Computed values

crystal & space group & case & functional & result \\
\hline
CdZn3S3Te & P3m1 & at 1 GPa & DFT (PBEsol) & min. optical phonon freq. at Γ (imag. as negative) 36.26 cm-1 \\
PbNi₃ & P6₃/mmc & - & r2SCAN meta-GGA & min. optical phonon freq. at Γ (imag. as negative) 80.53 cm-1 \\
CaGa3Al4 & P4/mmm & - & DFT (PBEsol) & min. optical phonon freq. at Γ (imag. as negative) 43.61 cm-1; phonon-limited basal-plane resistivity at 300 K 16.64 micro-ohm cm; e-ph resistivity at 300 K (I ∥ c) 61.51 micro-ohm cm; e-ph coupling constant 0.458; mean free path of electrons at 300 K 8.471 nm \\
HgCd₅S₆ & P31m & - & DFT (PBEsol) & min. optical phonon freq. at Γ (imag. as negative) 36.14 cm-1; lattice thermal conductivity (κxx + κyy + κzz)/3 at 300 K 3.978 W/(m·K); c-axis lattice thermal conductivity at 300 K 4.374 W/(m·K) \\
PdCoSc₂ & P4/mmm & - & r2SCAN meta-GGA & min. optical phonon freq. at Γ (imag. as negative) 132.0 cm-1 \\
Cu₂YSi₂ & I4/mmm & - & PET-OMat-S (machine-learned potential) & min. optical phonon freq. at Γ (imag. as negative) 117.8 cm-1 \\
AlNiPt₂Co₂ & P4mm & - & MACE-MPA-0 (machine-learned potential) & min. optical phonon freq. at Γ (imag. as negative) 71.46 cm-1 \\
beta-TaNO & - & - & r2SCAN meta-GGA & min. optical phonon freq. at Γ (imag. as negative) 129.7 cm-1; average ε∞ 7.896; directionally averaged long-wavelength refractive index 2.810 \\
InCu₄Lu & F4̄3m & biaxial ε∥ = +2.4%, (001) plane & DFT (PBEsol) & min. optical phonon freq. at Γ (imag. as negative) 103.1 cm-1 \\
Li2CdBr4 & P-42m & - & PBEsol+U+D3(BJ)-ATM & min. optical phonon freq. at Γ (imag. as negative) 44.04 cm-1; average ε∞ 3.430; directionally averaged long-wavelength refractive index 1.852; linear birefringence (e-ray index minus o-ray index) -0.006 \\
LaHCl₂ & R3m & - & r2SCAN+D3(BJ) & min. optical phonon freq. at Γ (imag. as negative) 149.2 cm-1 \\
AuLa₂ & R3̄m & - & DFT (PBEsol) & min. optical phonon freq. at Γ (imag. as negative) 68.12 cm-1 \\
SrCaSn2O6 & Pmc21 & on the lattice of SrCaPb2O6 & DFT (PBEsol) & min. optical phonon freq. at Γ (imag. as negative) 83.52 cm-1; average ε∞ 4.944; directionally averaged long-wavelength refractive index 2.224 \\
Ba2Fe2OSe2F2 & I4/mmm & - & SevenNet-l3i5 (machine-learned potential) & min. optical phonon freq. at Γ (imag. as negative) 72.49 cm-1 \\
NbRh3Cd2 & P4/mmm & - & r2SCAN meta-GGA & min. optical phonon freq. at Γ (imag. as negative) 89.68 cm-1 \\
KIF2 & P63/mmc & -3% biaxial strain in the (10-10) plane & WC & min. optical phonon freq. at Γ (imag. as negative) -29.50 cm-1 \\